Calculated properties

Mg2Hg2ZnTe5 (R3m, no. 160), R3m chemical order, 0% hetero-pairs
functional: DFT-r2SCAN
ΔE relative to the R3m ordered structure (25% unlike pairs): 0.765 meV per atom